Simulation summary

r2SCAN+rVV10 run on (001)-oriented Hf4RhCu surface (space group P4/mmm) finished: workfunction = 4.5 eV
r2SCAN+rVV10 run on LaIr2Ge2 (space group P4/nmm), (112) surface finished: workfunction = 4.0 eV
r²SCAN run on (100)-oriented ThPdGa5 surface (space group P4/mmm) finished: workfunction = 4.4 eV
r²SCAN run on C49 TiSi2 (space group Cmcm), (010) surface finished: workfunction = 4.2 eV [experiment: TiSi2 (Fddd): work function 3.95 eV]
r²SCAN run on (20-1)-oriented Ni2Rh3 surface (space group C2/m) finished: workfunction = 4.6 eV
r²SCAN run on (21-31)-oriented ErPt5 surface (space group P6/mmm) finished: workfunction = 5.0 eV
r²SCAN run on (10-11)-oriented Ti3Ru4Si surface (space group R-3m) finished: workfunction = 4.1 eV
r²SCAN run on (001)-oriented YMg8Cu4 surface (space group I4/mmm) finished: workfunction = 3.9 eV
r²SCAN run on (211)-oriented Ta2Ge surface (space group I4/mcm) finished: workfunction = 4.4 eV
LDA run on (101)-oriented HfPtSi surface (space group Pnma) finished: workfunction = 4.2 eV
r²SCAN run on AsTe (space group Fm-3m), (211) surface finished: workfunction = 4.4 eV
r²SCAN run on (01-15)-oriented Zr3TiN4 surface (space group R-3m) finished: workfunction = 2.7 eV